First-principles data

Q: What does DFT-PBE give for trigonal Al3Pt2 (space group P-3m1, No. 164) ((0001) in-plane biaxial strain of -1.5%)?
A: The density of states within about 0.2 eV of the Fermi level is 0.168 states/eV per atom.